Simulation summary

[PBEsol] intermetallic Zr3Ti2Pt (Cmmm, orthorhombic): volume = 18.8 Å³ per atom
[PBEsol] cesium magnesium zinc arsenide (CsMgZn3As3) (Pmm2, orthorhombic): volume = 23.4 Å³ per atom
[r2SCAN] intermetallic Hf2Ti2Mn3Ir (Pmmm, orthorhombic) (remark: doubtful): volume = 15.0 Å³ per atom
[vdW-DF2] cadmium beryllium mercury telluride (CdBe2HgTe4) (I-42m, tetragonal): volume = 31.4 Å³ per atom
[PBEsol] technetium palladium platinum oxide (Tc2PdPtO8) (P-1, triclinic): volume = 10.8 Å³ per atom
[EAM (force field)] intermetallic Ti4Co5Cu (P4/mmm, tetragonal) (remark: doubtful: it relaxed to a cell whose proportions differ from the given one's by over 8%): volume = 13.6 Å³ per atom
[HSE06] intermetallic V5Cu (P2/m, monoclinic): volume = 12.9 Å³ per atom
[PET-OMat-S (machine-learned potential)] zirconium gallium nitride (Zr2GaN) (R-3m, rhombohedral): volume = 16.2 Å³ per atom
[r2SCAN+D3(BJ)] Pd10Sn2TeSe3 (Amm2, orthorhombic): volume = 18.4 Å³ per atom
[LDA] Sb4Se4TeS (C2/m, monoclinic): volume = 26.1 Å³ per atom
[PBEsol] manganese gallium germanide (MnGaGe) (I4/mmm, tetragonal): volume = 14.4 Å³ per atom
[HSE06+D3(BJ)] HfS2 (hafnium disulfide) (C2/m, monoclinic): volume = 21.5 Å³ per atom
[MACE-MPA-0+D3(BJ) (machine-learned potential)] SrSO3 (strontium sulfite) (P21/m, monoclinic): volume = 14.7 Å³ per atom
[r2SCAN] intermetallic MnCd6 (Cmcm, orthorhombic): volume = 21.4 Å³ per atom
[vdW-DF3-opt2] Ba2La2SbAs (Cmcm): volume = 34.9 Å³ per atom
[rev-vdW-DF2] hafnium tantalum telluride (HfTa2Te6) (C2/m, monoclinic): volume = 27.5 Å³ per atom